Simulation summary

formula & system & functional & remark & result \\
\hline
In-Ga-Zn oxide (amorphous, 1:3:6 metal atomic ratio) & In atom (neighbours O at 2.04, 2.08, 2.17, 2.20 and 2.25 Å; nearest metal Ga at 3.11 Å; 2.75 Å from the defect) at an O vacancy holding one H (charge 0; as H on metal; the missing O was bonded to 1 In, 2 Ga and 1 Zn; nearest metals Zn at 1.7 Å, Ga at 1.9 Å, Ga at 2.3 Å, In at 2.7 Å and Ga at 3.2 Å) & HSE06 on r2SCAN geometries & a learned potential made the glass; it may ionize in a larger cell; this form is never the stable one in HSE06 & net s spin on the atom (in its PAW sphere) 0.007 electrons; net p spin on the atom (in its PAW sphere) 0.001 electrons; net d spin on the atom (in its PAW sphere) 0.000 electrons \\
amorphous InGaZnO₄ with a low mass density of 4.75 g cm⁻³ & Ga atom (neighbours O at 1.81, 1.84, 1.90 and 1.91 Å; nearest metal Ga at 2.80 Å; 4.74 Å from the defect) at an O vacancy with one H 4.1 Å away (charge 0; as H on metal; the missing O was bonded to 1 In and 2 Ga; the metals nearest to the vacant site are In at 1.7 Å, Ga at 2.3 Å, Zn at 2.3 Å, Zn at 3.8 Å and Ga at 3.8 Å) & r2SCAN meta-GGA & a learned potential made the glass; this form is never the stable one in HSE06 & net s spin on the atom (in its PAW sphere) 0.005 electrons; net p spin on the atom (in its PAW sphere) 0.005 electrons; net d spin on the atom (in its PAW sphere) 0.001 electrons \\
amorphous In-Zn-O with In:Zn = 1:2 & O atom (neighbours Zn at 1.90 Å (which has 2 O), Zn at 2.00 Å (4 O), Zn at 2.07 Å (4 O), In at 2.12 Å (5 O); 2.78 Å from the defect) at an O vacancy holding one H (charge 0; as H on metal; the missing O was bonded to 1 In and 3 Zn; nearest metals Zn at 2.0 Å, Zn at 2.3 Å, Zn at 2.3 Å, In at 2.4 Å and Zn at 2.7 Å) & HSE06 on r2SCAN geometries & a learned potential made the glass; it may ionize in a larger cell; this form is never the stable one in HSE06 & net s spin on the atom (in its PAW sphere) 0.009 electrons; net p spin on the atom (in its PAW sphere) 0.070 electrons \\
amorphous In-Ga-Zn oxide (In:Ga:Zn = 1:3:2) & Ga atom (neighbours O at 1.82, 1.83, 1.85 and 1.89 Å; nearest metal In at 3.01 Å; 4.78 Å from the defect) at an O vacancy holding one H (charge 0; as H on metal; the missing O was bonded to 1 In and 2 Ga; nearest metals Ga at 1.8 Å, Ga at 2.0 Å, In at 2.4 Å, Zn at 3.3 Å and In at 3.6 Å) & r2SCAN meta-GGA & a learned potential made the glass; this form is never the stable one in HSE06 & net s spin on the atom (in its PAW sphere) 0.002 electrons; net p spin on the atom (in its PAW sphere) 0.000 electrons; net d spin on the atom (in its PAW sphere) 0.002 electrons \\
In-Ga-Zn oxide (amorphous, 2:3:1 metal atomic ratio) & In atom (neighbours O at 2.09, 2.10, 2.10 and 2.25 Å; nearest metal Ga at 3.21 Å; 2.03 Å from the defect) with the most spin in its sphere at an O vacancy with one H 3.3 Å away (charge 0; as H on metal; the missing O was bonded to 2 In, 1 Ga and 1 Zn; the metals nearest to the vacant site are In at 1.9 Å, In at 2.0 Å, In at 2.6 Å, In at 2.8 Å and Ga at 3.4 Å) & LAK on r2SCAN geometries & a learned potential made the glass; this form is never the stable one in HSE06 & net s spin on the atom (in its PAW sphere) 0.064 electrons; net p spin on the atom (in its PAW sphere) 0.039 electrons; net d spin on the atom (in its PAW sphere) 0.012 electrons \\
amorphous Ga-Zn oxide (Ga:Zn = 2:1) & Ga atom (neighbours O at 1.84, 1.87, 1.89 and 1.89 Å; nearest metal Ga at 3.14 Å; 2.99 Å from the defect) at an O vacancy holding one H (charge 0; as H on metal; the missing O was bonded to 2 Ga and 1 Zn; nearest metals Ga at 1.6 Å, Zn at 1.8 Å, Ga at 3.0 Å, Zn at 3.3 Å and Ga at 3.4 Å) & HSE06 on r2SCAN geometries & a learned potential made the glass; this form is never the stable one in HSE06 & net s spin on the atom (in its PAW sphere) 0.004 electrons; net p spin on the atom (in its PAW sphere) 0.005 electrons; net d spin on the atom (in its PAW sphere) 0.002 electrons \\
amorphous In-Ga-Zn oxide (In:Ga:Zn = 1:2:1) & O atom (neighbours Ga at 1.85 Å (which has 3 O), Zn at 1.90 Å (4 O), In at 2.05 Å (5 O); 3.2 Å from the defect) at an O vacancy holding one H (charge 0; as H on metal; the missing O was bonded to 2 Ga and 1 Zn; nearest metals Zn at 1.7 Å, Ga at 1.9 Å, Ga at 1.9 Å, Ga at 3.1 Å and Zn at 3.3 Å) & r2SCAN meta-GGA & a learned potential made the glass; it may ionize in a larger cell; this form is never the stable one in HSE06 & net s spin on the atom (in its PAW sphere) 0.010 electrons; net p spin on the atom (in its PAW sphere) 0.051 electrons \\
amorphous In-Ga oxide (In:Ga = 1:2) & O atom (neighbours Ga at 1.80 Å (which has 3 O), Ga at 1.89 Å (4 O); 1.94 Å from the defect) at an O vacancy with one H 3.7 Å away (charge 0; as H on metal; the missing O was bonded to 3 Ga; the metals nearest to the vacant site are Ga at 1.8 Å, Ga at 1.9 Å, In at 2.7 Å, Ga at 2.9 Å and Ga at 3.8 Å) & r2SCAN meta-GGA & a learned potential made the glass; this form is never the stable one in HSE06 & net s spin on the atom (in its PAW sphere) 0.010 electrons; net p spin on the atom (in its PAW sphere) 0.051 electrons \\
amorphous Ga-Zn-O with Ga:Zn = 1:2 & H atom (neighbours Ga at 1.64 Å (which has 4 O), Zn at 1.73 Å (4 O); nearest O at 2.48 and 2.54 Å) at an O vacancy with one H 2.9 Å away (charge 0; as H on metal; the missing O was bonded to 1 Ga and 3 Zn; the metals nearest to the vacant site are Zn at 1.7 Å, Zn at 1.9 Å, Ga at 3.4 Å, Zn at 3.4 Å and Ga at 3.6 Å) & LAK on r2SCAN geometries & a learned potential made the glass; this form is never the stable one in HSE06 & net s spin on the atom (in its PAW sphere) 0.003 electrons \\
In-Ga-Zn oxide (amorphous, 1:1:2 metal atomic ratio) & O atom (neighbours Zn at 2.04 Å (which has 5 O), Zn at 2.06 Å (4 O), In at 2.08 Å (4 O), In at 2.33 Å (6 O); 2.31 Å from the defect) at an O vacancy with one H 4.3 Å away (charge 0; as H on metal; the missing O was bonded to 2 In and 2 Zn; the metals nearest to the vacant site are Zn at 1.9 Å, In at 2.1 Å, Zn at 2.2 Å, Zn at 2.6 Å and Zn at 3.2 Å) & r2SCAN meta-GGA & a learned potential made the glass; it may ionize in a larger cell; this form is never the stable one in HSE06 & net s spin on the atom (in its PAW sphere) 0.004 electrons; net p spin on the atom (in its PAW sphere) 0.051 electrons \\
amorphous In-Zn-O with In:Zn = 1:1 & O atom (neighbours Zn at 1.87 Å (which has 2 O), Zn at 1.92 Å (4 O), In at 2.11 Å (6 O); 3.26 Å from the defect) at an O vacancy holding one H (charge 0; as H on metal; the missing O was bonded to 1 In and 2 Zn; nearest metals Zn at 1.8 Å, Zn at 1.9 Å, In at 2.7 Å, Zn at 3.2 Å and Zn at 3.7 Å) & r2SCAN meta-GGA & a learned potential made the glass; this form is never the stable one in HSE06 & net s spin on the atom (in its PAW sphere) 0.002 electrons; net p spin on the atom (in its PAW sphere) 0.042 electrons \\
amorphous Ga-Zn-O with Ga:Zn = 5:1 & Ga atom (neighbours O at 1.82, 1.84, 1.87 and 1.93 Å; nearest metal Ga at 3.03 Å; 3.8 Å from the defect) at an O vacancy holding one H (charge 0; as H on metal; the missing O was bonded to 3 Ga; nearest metals Ga at 1.8 Å, Ga at 1.9 Å, Ga at 2.5 Å, Ga at 3.0 Å and Zn at 3.0 Å) & HSE06 on r2SCAN geometries & a learned potential made the glass; this form is never the stable one in HSE06 & net s spin on the atom (in its PAW sphere) -0.002 electrons; net p spin on the atom (in its PAW sphere) -0.001 electrons; net d spin on the atom (in its PAW sphere) 0.001 electrons \\
amorphous In-Zn-O with In:Zn = 5:1 & In atom (neighbours O at 2.02, 2.05, 2.10 and 2.13 Å; H at 2.25 Å; nearest metal Zn at 2.97 Å; 2.25 Å from the defect) at an O vacancy with one H 2.5 Å away (charge 0; as H on metal; the missing O was bonded to 3 In and 1 Zn; the metals nearest to the vacant site are In at 2.0 Å, In at 2.4 Å, In at 2.5 Å, In at 2.5 Å and Zn at 3.7 Å) & LAK on r2SCAN geometries & a learned potential made the glass; it may ionize in a larger cell; this form is never the stable one in HSE06 & net s spin on the atom (in its PAW sphere) 0.001 electrons; net p spin on the atom (in its PAW sphere) 0.001 electrons; net d spin on the atom (in its PAW sphere) 0.003 electrons \\
In-Ga-Zn oxide (amorphous, 4:1:1 metal atomic ratio) & O atom (neighbours Ga at 1.90 Å (which has 3 O), In at 2.12 Å (5 O), In at 2.47 Å (6 O); 3.36 Å from the defect) at an O vacancy holding one H (charge 0; as H on metal; the missing O was bonded to 3 In; nearest metals In at 1.9 Å, In at 2.3 Å, In at 2.8 Å, In at 3.1 Å and Ga at 3.1 Å) & LAK on r2SCAN geometries & a learned potential made the glass; the structure isn't a minimum in HSE06; this form is never the stable one in HSE06 & net s spin on the atom (in its PAW sphere) 0.008 electrons; net p spin on the atom (in its PAW sphere) 0.091 electrons \\
In-Ga-Zn oxide (amorphous, 10:1:1 metal atomic ratio) & In atom (neighbours O at 2.11, 2.12, 2.13, 2.21 and 2.21 Å; nearest metal In at 3.21 Å; 4.72 Å from the defect) at an O vacancy holding one H (charge 0; as H on metal; the missing O was bonded to 4 In; nearest metals In at 1.9 Å, In at 2.0 Å, In at 2.5 Å, In at 2.9 Å and In at 4.1 Å) & r2SCAN meta-GGA & a learned potential made the glass; it may ionize in a larger cell; this form is never the stable one in HSE06 & net s spin on the atom (in its PAW sphere) 0.002 electrons; net p spin on the atom (in its PAW sphere) 0.001 electrons; net d spin on the atom (in its PAW sphere) 0.001 electrons \\
amorphous In-Ga-O with In:Ga = 1:5 & In atom (neighbours O at 2.08, 2.09, 2.15, 2.23, 2.38 and 2.40 Å; nearest metal Ga at 2.96 Å; 6.86 Å from the defect) at an O vacancy holding one H (charge 0; as H on metal; the missing O was bonded to 3 Ga; nearest metals Ga at 2.1 Å, Ga at 2.3 Å, Ga at 2.5 Å, Ga at 3.2 Å and In at 3.4 Å) & LAK on r2SCAN geometries & a learned potential made the glass; this form is never the stable one in HSE06 & net s spin on the atom (in its PAW sphere) 0.002 electrons; net p spin on the atom (in its PAW sphere) 0.000 electrons; net d spin on the atom (in its PAW sphere) 0.000 electrons \\